Simulation summary

CuRh (#187) by SevenNet-0 (machine-learned potential) (remark: without LO-TO splitting) => maximum zone-center phonon frequency (no LO-TO splitting) 242 cm^-1
PbSi5C6 (P3m1), neutral Si-on-C antisite (site 2 of 6), 36-atom cell, from the pure elements by DFT (PBEsol) => formation energy E_f 2.74 eV
NiPtCoFe (#47) by PET-OMat-S (machine-learned potential) => bulk elastic modulus 178 GPa
Pb2Pd (#140), (101) surface, 6.7 Å thin film by DFT (r2SCAN) => mean density of states in a window of roughly ±0.2 eV centred on EF 0.723 states/eV per atom
Ni2CoFe (#99) by MEAM (force field) => minimum optical phonon frequency ω_min at the Γ point (imaginary modes negative) 116.5 cm^-1
Ta2ZrC3 (#71) by DFT (PBEsol) => density 11.80 g/cm3, mean nearest-neighbour distance 2.233 Å, lattice constant a 3.185 Å, lattice constant b 4.515 Å, lattice parameter c 9.574 Å, average distance from Ta to its 6 nearest neighbors 2.243 Å
VWO4 (#65), (010) surface, 10.3 Å thin film by DFT (PBE) => mean nearest-neighbour distance 1.943 Å, vertical distance between the film's topmost and bottommost nuclei 9.667 Å, shortest interatomic distance 1.865 Å
Ti2WNbO8 (#6) by DFT (PBE) => mean density of states in a window of roughly ±0.4 eV centred on EF 0.457 states/eV per atom
Cd3Zn2S4Te (#119) by AM05 => enthalpy of formation -0.54 eV atom⁻¹
SiC (silicon carbide) (#156), P_C center (site 5 of 5), 1 out of 20 by hybrid DFT (HSE06) (remark: doubtful: the moment doesn't fit the electron count, so bands are partly filled on this k-mesh) => theoretical largest Eg near the Fermi energy 2.135 eV, theoretical E_LUMO − E_HOMO 0.000 eV, net spin magnetisation per cell 0.500 μB, largest on-site spin moment 0.014 μB; vs lab value: undoped SiC (phase not stated): band gap = 3.23 eV (one of several polytypes)
Ga2CS (#160), (11-20) surface, 5.3 Å thin film by HSE06@PBE => EA 4.17 eV
Ru2VTa (#123) by DFT (PBEsol) => Debye temperature (elastic) 356.2 K
Fe2Mn (#164) by PET-OMat-S (machine-learned potential) => volume 11.2 Å³/atom
ReLi2Cl6 (#148), freestanding sheet, number of layers: 1 by PBE+D3(BJ) => largest on-site spin moment 2.206 μB
IrPtGe2 (Pmn21), (100) surface, 7.4 Å film by SevenNet-0 (machine-learned potential) => surface formation energy 0.99 J/m2
TaN (tantalum mononitride) (#194), (10-10) surface, 7.5 Å thin film by SevenNet-0 (machine-learned potential) => surface formation energy 1.44 J/m2